antiparallel bilayer of MgCl2 on GaS with its upper layer shifted 7/12 of the cell's long diagonal from AbbA AcB stacking, bottom-to-top lettering, capital letters mark anions, one common strained lattice for all layers, AbbA BaC registry at 1/3
functional: r²SCAN+rVV10
remark: not checked against measurements
relative energy ΔE referenced to AbbA BaC stacking: 7.35 meV per unit cell
interlayer distance between facing atomic planes: 3.231 Å
change in electrostatic potential from the bottom vacuum to the top vacuum: 93.8 mV

antiparallel bilayer of MgBr2 on GaSe with its upper layer shifted 5/12 of the cell's long diagonal from AbbA AcB stacking, bottom-to-top lettering, capital letters mark anions, one common strained lattice for all layers, AbbA BaC registry at 1/3
functional: r²SCAN+rVV10
remark: not checked against measurements
relative energy ΔE referenced to AbbA BaC stacking: 6.44 meV per unit cell
interlayer distance between facing atomic planes: 3.395 Å
change in electrostatic potential from the bottom vacuum to the top vacuum: 91.1 mV